Simulation summary

When MoCoP2 [P-3m1] is calculated with MACE-MPA-0 (machine-learned potential), the frequency of the lowest Γ-point optical mode (negative values denote imaginary frequencies) is 162.5 cm^-1.

We ran SevenNet-l3i5 (machine-learned potential) on Ti4Cr2AlSn [R-3m] and found that its frequency of the lowest Γ-point optical mode (negative values denote imaginary frequencies) is 67.41 cm^-1.

When Lu₂NiSi₃ [P-6m2, no. 187] is calculated with PET-OMat-S (machine-learned potential), the frequency of the lowest Γ-point optical mode (negative values denote imaginary frequencies) is 90.83 cm^-1.

When AlBNAs [P-6m2] (at 1.5 GPa) is calculated with PBE+D3(BJ), the frequency of the lowest Γ-point optical mode (negative values denote imaginary frequencies) is -96.64 cm^-1.

We ran PBEsol on NbNiSi [F-43m] and found that its frequency of the lowest Γ-point optical mode (negative values denote imaginary frequencies) is 262.5 cm^-1.

We ran MACE-MPA-0+D3(BJ) (machine-learned potential) on CaAgPO₄ [Cmcm, no. 63] and found that its frequency of the lowest Γ-point optical mode (negative values denote imaginary frequencies) is 43.97 cm^-1.

When BaCaTi₂O₆ [Fm-3m, no. 225] (+3% isotropic strain within the (110) plane) is calculated with PBEsol, the frequency of the lowest Γ-point optical mode (negative values denote imaginary frequencies) is -242.6 cm^-1.

We ran SevenNet-0 (machine-learned potential) on Ba₆GeSnO₂ [P4/mmm, no. 123] and found that its frequency of the lowest Γ-point optical mode (negative values denote imaginary frequencies) is 29.27 cm^-1.